According to r2SCAN meta-GGA, Sb substituting for Ge in MgSc2GeO6 in R3 (25% Sb) has a total magnetization of the cell of 1 μ_B and a largest local magnetic moment (spin contribution) of 0.198 μ_B. According to AM05, Zr-site Sr in K2NiF4-type Ba₂ZrO₄ (sublattice concentration 1/5) has a total magnetization of the cell of 1.969 μ_B and a largest local magnetic moment (spin contribution) of 0.330 μ_B. According to r2SCAN meta-GGA, Hg substituting for Al in BaAlBO3F2 in P-62c (1 in 6) has a total magnetization of the cell of 1 μ_B and a largest local magnetic moment (spin contribution) of 0.152 μ_B. According to DFT-LDA, Ge-site Ir in Ge₂As₂Te₅ in #164 (sublattice concentration 1/8) (remark: doubtful) has a total magnetization of the cell of 0.001 μ_B and a largest local magnetic moment (spin contribution) of 0.000 μ_B.